Computed values

Task: estimate the rev-vdW-DF2//r²SCAN+rVV10 result for methoxo(methyl)bis(methylcyclopentadienyl)hafnium adsorbed on a full inhibitor layer of (dimethylamino)trimethylsilane (bound by SiMe3(NMe2) + H* → SiC3H9* + C2H7N; 2.8 per nm²) on OH-terminated amorphous SiO2 (4.1 OH nm⁻²) (1.45 nm² supercell) (remark: not checked against measurements; one patch of a glass that a learned potential made; the slab has a lower form).
Answer: adsorption energy of the intact molecule, negative when bound -0.62 eV